r2SCAN predicts that Ba3BP3O12 [Ibca, no. 73] has an average Bader volume of Ba of 25.1 Å^3, an average Bader volume of B of 1.1 Å^3, an average Bader volume of P of 2.9 Å^3 and an average Bader volume of O of 16.4 Å^3.

r2SCAN predicts that Cu4Ag [Pmmn, no. 59] has a maximum ρλ over the transport axes of 8.97 ×10⁻¹⁶ Ω m².

r2SCAN gives RbCdAsO4 [P21/m, no. 11] a theoretical electronic band gap of 3.25 eV.

r2SCAN predicts that Sr3Mg2Au4Ga2 [P-3m1] has a maximum ρλ over the transport axes of 22.5 ×10⁻¹⁶ Ω m².

r2SCAN predicts that ordered SrRh2Sb0.5As1.5 [P-4m2, no. 115] has an orbital-resolved DOS at EF for Sr 4d (eV⁻¹ per Sr atom) of 0.34, an orbital-resolved DOS at EF for Rh 4d (eV⁻¹ per Rh atom) of 0.63, an orbital-resolved DOS at EF for Sb 5s (eV⁻¹ per Sb atom) of 0.075, an orbital-resolved DOS at EF for Sb 5p (eV⁻¹ per Sb atom) of 0.37, an orbital-resolved DOS at EF for As 4s (eV⁻¹ per As atom) of 0.052 and an orbital-resolved DOS at EF for As 4p (eV⁻¹ per As atom) of 0.36.

r2SCAN predicts that V2WRh9 [P4/mmm, no. 123] has a DOS at EF with SOC of 0.53 per eV per atom and an E_coh (SOC) of 5.70 eV per atom.

r2SCAN predicts that BaAu6Al [R-3m] has an Im ε_inter at ħω = 0.5 eV of 95, an Im ε_inter at ħω = 0.75 eV of 39, an Im ε_inter at ħω = 1 eV of 19, an Im ε_inter at ħω = 1.25 eV of 22, an Im ε_inter at ħω = 1.5 eV of 19 and an Im ε_inter at ħω = 2 eV of 21.

r2SCAN gives CsCa(NO2)3 [R3, no. 146] an average Bader volume of Cs of 34.1 Å^3, an average Bader volume of Ca of 12.1 Å^3, an average Bader volume of N of 10.4 Å^3 and an average Bader volume of O of 15.3 Å^3.

r2SCAN gives Pd6PtGa [P4/mmm] a real relative permittivity (n² − k²) at 633 nm of -14 and an imaginary part of the dielectric constant at a wavelength of 633 nm of 19.

r2SCAN gives Mg5Zr [C2/m, no. 12] a density of electronic states at εF of 0.47 per eV per atom.

r2SCAN+rVV10 gives TiSnS4 [P2/m] a bulk modulus K of 37 GPa.

r2SCAN predicts that ZrRh3Al2 [P4/mmm, no. 123] has a maximum ρλ over the transport axes of 13.3 ×10⁻¹⁶ Ω m².

r2SCAN predicts that RhSn3 [Cmce, no. 64] has an unscreened Drude plasma energy of 3.88 eV, a smallest principal value of unscreened ħω_p of 2.41 eV, a lowest-energy plasmon of 14.74 eV, a solar absorptance at zero transmittance of 38 %, a T_vis of a 10 nm film of 15 % and a hyperbolic bandwidth of 0.00 eV.

r2SCAN+U+rVV10 gives C3H4FeO5 [Pc, no. 7] a bulk modulus K of 24 GPa.

r2SCAN gives Mo5CrSi2 [P-4m2, no. 115] a mean-field ordering temperature of 253 K, a θCW of 253 K and a magnon bandwidth W of 350 meV.

r2SCAN predicts that Co3Ni [Pmm2] has an average interband ε₂ between 800 and 2500 nm of 34.